Simulation summary

Sc2Ba3S6 [I4/mmm, No. 139] by PET-OMAD-S (machine-learned potential) -> lowest optical phonon frequency at Γ (imaginary shown as negative) 43.32 cm⁻¹
TaNbV2N4 [Pm], -1.5% uniaxial strain along [100] by PET-OMat-S (machine-learned potential) -> mean atomic volume 9.8 Å3/atom
Mo6InS8 [R-3], -2.25% biaxial strain in the (0001) plane, other dimensions held by GFN1-xTB (tight binding) -> density of states within about 0.4 eV of the Fermi energy 0.673 states/eV per atom, strain energy 10.61 meV/atom, ⟨σ_∥⟩ (tension positive) -4.781 GPa
GeSi5 [I-4m2, No. 119], ε_biax = -1.5% in the (110) plane by PBE -> strain energy 4.901 meV/atom, ⟨σ_∥⟩ (tension positive) -2.516 GPa
CuBaF4 [Cmc21, No. 36], -3% strain applied along the [001] axis by PET-OMAD-S (machine-learned potential) -> strain energy 2.518 meV/atom, uniaxial stress σ (positive in tension) -1.970 GPa
β-gallium(II) sulfide [P63/mmc, No. 194] by HSE06 -> calculated bandgap energy 2.28 eV; vs measured: band gap 2.5 eV
RuZrHfN3 [P-3m1, No. 164] by PBE -> density of states within about 0.4 eV of the Fermi energy 0.222 states/eV per atom
Co9WTaTi [P4mm, No. 99] by SevenNet-0 (machine-learned potential) -> G_H 61.84 GPa, E_VRH 168.9 GPa, elastic stiffness coefficient c11 265.2 GPa, elastic stiffness coefficient c12 190.6 GPa, elastic stiffness coefficient c13 186.5 GPa, elastic stiffness coefficient c33 237.6 GPa